Compound  Space group  System  Functional  Remark  Result
orthorhombic Hg2MgS3  #36  lithium atom occupying a mercury lattice site, in the growth limit that most favours this defect  r2SCAN+rVV10 with HSE06 band edges  further charges may be stable  formation energy at the VBM for charge state +1 0.88 eV; formation energy at the VBM for charge state -1 1.19 eV
orthorhombic Al2CaF2O8Sr5  #42  lithium atom occupying a calcium lattice site, in the growth limit that most favours this defect  r2SCAN with HSE06 band edges  further charges may be stable  formation energy at the VBM for charge state +1 1.31 eV; formation energy at the VBM for charge state 0 1.28 eV; formation energy at the VBM for charge state -1 2.41 eV
monoclinic BiSe2  #12  sulfur atom occupying a selenium lattice site, most favourable growth environment for this defect, position 4i, (x, y, z) = (0.31, 0, 0.38)  r2SCAN+rVV10 with HSE06 band edges  -  formation energy at the VBM for charge state 0 0.03 eV
orthorhombic Bi2O6W  #29  native oxygen interstitial, in the growth limit that most favours this defect  r2SCAN with HSE06 band edges  -  formation energy at the VBM for charge state +2 0.80 eV; formation energy at the VBM for charge state +1 1.57 eV; formation energy at the VBM for charge state 0 2.74 eV; formation energy at the VBM for charge state -1 4.59 eV; formation energy at the VBM for charge state -2 6.11 eV
hexagonal O9Si3SnSr  #188  phosphorus atom occupying a silicon lattice site, in the growth limit that most favours this defect  r2SCAN with HSE06 band edges  -  formation energy at the VBM for charge state +1 -2.45 eV; formation energy at the VBM for charge state -1 7.40 eV
monoclinic ordered Ga0.125Al0.875N  #8  antisite aluminum on the gallium sublattice, in the growth limit that most favours this defect  r2SCAN with HSE06 band edges  -  formation energy at the VBM for charge state 0 -0.10 eV
Ba2MgSi2O7  C2/c  K on Ba's site, in the growth that favours it most  r2SCAN with HSE06 band edges  further charges may be stable  formation energy at the VBM for charge state 0 1.40 eV; formation energy at the VBM for charge state -1 2.89 eV
monoclinic Ac2Cs2Se6Zr  #12  antisite actinium on the zirconium sublattice, in the growth limit that most favours this defect  r2SCAN+rVV10 with HSE06 band edges  further charges may be stable  formation energy at the VBM for charge state +1 1.83 eV; formation energy at the VBM for charge state -1 1.72 eV